Calculated properties

When Pd2K3CsH4 (P4/mmm, no. 123) is calculated with r2SCAN, the magnetization M is 0.00 μB/atom.

We ran r2SCAN on NiLaP (I4_1md, no. 109) and found that its ρ_calc is 6.63 g cm⁻³, its cohesive energy E_c is 5.26 eV atom⁻¹ and its Fermi-level density of states is 0.48 per eV per atom.

When ZnLi2O2 (C2, no. 5) is calculated with HSE06, the formation energy per atom is -1.71 eV atom⁻¹.

We ran a learned potential, harmonic, on a structure that the potential relaxed and DFT didn't on Tl6Sm7Si2 (Cmmm, no. 65) and found that its lowest zone-center optical phonon frequency (MLIP, imaginary shown as negative) is 24 1/cm, its highest zone-centre mode wavenumber from an ML force field neglecting LO/TO splitting is 450 1/cm, its minimum phonon frequency over cell-doubling q-points with a machine-learned interatomic potential (negative values denote imaginary frequencies) is -6 1/cm, its frequency of the most unstable phonon mode with a machine-learned interatomic potential (negative, or 0 if all modes are stable) is -6 1/cm and its phonon ω_max (MLIP) is 453 1/cm.

When CdSrO2 (R-3m, no. 166) is calculated with r²SCANh, the cell volume per atom is 20.0 A^3/atom.

We ran r2SCAN on FeMg2BaH8 (P-3m1, no. 164) and found that its magnetization M is 0.00 μB/atom.

When MoCrCl4F2 (P4/m, no. 83) is calculated with PBE+U, the formation energy per atom is -1.76 eV atom⁻¹.

We ran PBEsol on Ru8B7P (Amm2, no. 38) (compare: mixture) and found that its PBEsol band gap is 0.00 eV.

We ran HSE06+D3 on LiSbBr4 (P2/m, no. 10) and found that its magnetization M is 0.00 μB/atom.

We ran r²SCAN+rVV10 on Rb5S2Cl (P2_1/c, no. 14) and found that its ρ_calc is 3.09 g cm⁻³, its signed distance to the hull of all other phases (positive above) is 32 meV per atom and its cohesive energy E_c is 2.91 eV atom⁻¹.

When NbOI3 (C2) is calculated with DD-r²SCANH with spin-orbit coupling, the smallest vertical gap relative to the band gap E_g, both from DD-r2SCANH is 0.05 eV.

We ran r2SCAN on Ca3OC2N4 (P-3m1, no. 164) and found that its high-frequency relative permittivity is 3.31, its lowest zone-center optical phonon frequency is 31 1/cm and its highest phonon frequency at Γ with the non-analytical term correction is 2243 1/cm.